compound	space group	system	functional	remark	surface energy [J/m^2]
LaRhSn2	Cmcm	(001) surface, 9.2 Å film	r2SCAN+SOC	doubtful: it includes the strain energy of another functional's geometry	0.98
Li5ReN4	Pmmn	(010) surface, 6.7 Å film	MS-PBEl	doubtful: it includes the strain energy of another functional's geometry	0.89
Ni-Au-Sn compound Ni4Au2Sn7	C2/m	(1 0 0) surface, 13.2 Å film	WC	doubtful: it includes the strain energy of another functional's geometry	1.07
Ti-Pd compound Ti2Pd3	Cmcm	(1 0 0) surface, 7.0 Å film	r2SCAN	-	1.94